DFT results

HSE06+SOC gives electrons in Ba2O6TeZn (Fm-3m, no. 225) a Seebeck coefficient α for a doping density of 1e+18/cm³ at 900 K of -460 μV/K, a Seebeck coefficient α for a doping density of 1e+19/cm³ at 900 K of -266 μV/K and a Seebeck coefficient α for a doping density of 1e+20/cm³ at 900 K of -102 μV/K.
r2SCAN meta-GGA gives scheelite-type O4VY a specific heat capacity at constant volume c_V (T = 298 K) of 0.541 J/(g K).
r²SCAN+SOC gives electrons in Al4CO4 (Cmc2_1, no. 36) a Seebeck coefficient α for a doping density of 1e+18/cm³ at 900 K of -519 μV/K, a Seebeck coefficient α for a doping density of 1e+19/cm³ at 900 K of -322 μV/K and a Seebeck coefficient α for a doping density of 1e+20/cm³ at 900 K of -144 μV/K.
r2SCAN meta-GGA gives B3Ca4HoO10 (Cm, no. 8) a maximum longitudinal piezoelectric modulus e of 0.84 C m⁻², a piezoelectric coefficient d_33 maximized over crystal orientation of 6.8 pC/N, a maximum shear piezoelectric coefficient d of 12.1 pC/N, an abs(d_h) of 2.5 pC/N, a longitudinal g_max of 66.5 mV m/N and a square of the maximum thickness-mode electromechanical coupling factor of 3.8 %.
r2SCAN meta-GGA gives NdOCl (P4/nmm) a phonon free energy at 50 K of 44 meV atom⁻¹, a phonon free energy at 100 K of 41 meV atom⁻¹, a phonon free energy at 200 K of 26 meV atom⁻¹, a phonon free energy at 298 K of 2 meV atom⁻¹, a phonon free energy at 600 K of -113 meV atom⁻¹ and a phonon free energy at 1000 K of -323 meV atom⁻¹.
HSE06+SOC predicts that electrons in O12Ti3Y4 (P-1, no. 2) (remark: The electrons are so heavy that they may hop rather than move in bands, which the calculation assumes) has a maximum S²σ/τ at 300 K of 4.0 ×10¹⁰ W/(m K² s), a maximum S²σ/τ at 600 K of 4.2 ×10¹⁰ W/(m K² s) and a maximum S²σ/τ at 900 K of 4.0 ×10¹⁰ W/(m K² s).
r2SCAN meta-GGA predicts that perovskite CaNbO3 has a compliance coefficient S11 (0 K) of 5.64 1/TPa, a compliance coefficient S22 (0 K) of 3.59 1/TPa, a compliance coefficient S33 (0 K) of 5.76 1/TPa, a compliance coefficient S12 (0 K) of -0.99 1/TPa, a compliance coefficient S13 (0 K) of -2.94 1/TPa and a compliance coefficient S23 (0 K) of -0.72 1/TPa.
r2SCAN meta-GGA gives KCu3S2 (C2/m) (remark: without LO-TO splitting) a highest optical phonon frequency at Γ of 325 cm-1.
r2SCAN meta-GGA predicts that NTa2 (P-31m, no. 162) (at 600 K) has a median free path of the heat carriers of 38 nm, a median velocity of the phonons responsible for heat conduction of 1.7 km s⁻¹ and a median lifetime of the phonons responsible for heat conduction of 24 ps.
r2SCAN meta-GGA gives Nd2O5Si (P2_1/c, no. 14) (at 600 K) a lattice thermal conductivity of 2.0 W m-1 K-1, a lattice thermal conductivity κ_l in the absence of isotopic disorder of 2.0 W m-1 K-1, a lattice thermal conductivity including grain-boundary scattering (100 nm grains) of 1.7 W m-1 K-1, a lattice component of thermal diffusivity of 0.73 mm²/s, an isochoric heat capacity Cv of 2.71 MJ/(m³ K) and a mode-heat-capacity-weighted average anharmonic linewidth as a percentage of frequency of 5.1.
r2SCAN meta-GGA predicts that tau-AlMn (at 600 K) (remark: metallic, and in good metals electrons carry most of the heat; by PBEsol, their part is 52 W/(m K) at 300 K; the lattice part leaves out scattering by electrons, so may be too high) has a lattice contribution to the thermal conductivity parallel to a of 12 W m-1 K-1, a κ_L along b of 12 W m-1 K-1 and a κ_L along c of 12 W m-1 K-1.
r²SCAN and r²SCAN+rVV10 gives Bi3GaS6 (Cmc21) (remark: signs depend on the cell's orientation) an electronic term of the EO tensor element r42 of -0.99 pm/V, an electronic term of the EO tensor element r23 of -1.02 pm/V, an electronic term of the EO tensor element r33 of 1.27 pm/V, an electronic term of the EO tensor element r51 of -0.84 pm/V and an electronic term of the EO tensor element r13 of -0.82 pm/V.